the SnNi5(1 0 0) surface [Cmmm] (3.7 Å thin film) was studied in DFT-PBEsol, where its work function equals 4.76 eV.
the Ga2PdPtCa(1 0 0) surface [P4/nmm] (6.1 Å thin film) was studied in HISS, where its work function equals 3.67 eV.
Within DFT-r2SCAN, a (110)-cut slab of ruthenium diboride (approximately 7 Å thick, with P on the outermost B sites) is found to have a work function of 5.08 eV.
Within DFT-PBEsol, the NiPdPt2Fe2(0 1 0) surface [Cm] (3.8 Å thin film) is found to have a work function of 5.08 eV.
Within DFT-PBEsol, the (001) surface of Au4Si [C2221] (3.9 Å film) is found to have a work function of 4.89 eV.
Within DFT-HSE06, the RhFeTi4(1 0 1) surface [P4/mmm] (8.6 Å thin film) is found to have a work function of 3.26 eV.
the SnAu5Y6(0 1 0) surface [Cmmm] (22.8 Å thin film) was studied in DFT-HSE06, where its work function equals 3.42 eV.
the In5Zr4Sc(1 0 1) surface [P4/mmm] (9.3 Å thin film) was studied in r²SCAN+D3(BJ), where its work function equals 3.69 eV.